Computed values

LAK run on Mg3Zn2Se5 in R-3m, No. 166 (remark: doubtful: it includes the strain energy of another functional's geometry) finished: enthalpy of formation = -0.97 eV atom⁻¹
r2SCAN run on NbRh2Zn in I4/mmm, No. 139 finished: enthalpy of formation = -0.59 eV atom⁻¹
SevenNet-l3i5 (machine-learned potential) run on Pb3CdTeS3 in Pmmm, No. 47 finished: enthalpy of formation = -0.43 eV atom⁻¹
r²SCAN+rVV10 run on Zr2TiCu in P4/mmm, No. 123 finished: enthalpy of formation = -0.07 eV atom⁻¹
LDA run on Cd3Hg2Te5 in R3m finished: enthalpy of formation = -0.28 eV atom⁻¹
MS0 run on LiSbSe2 in R-3m, No. 166 finished: enthalpy of formation = -0.63 eV atom⁻¹
r2SCAN run on Be2Mg2OTe3 in P-4m2, No. 115 finished: enthalpy of formation = -0.76 eV atom⁻¹
LAK run on Hf4BN3 in Pm-3m, No. 221 finished: enthalpy of formation = -1.61 eV atom⁻¹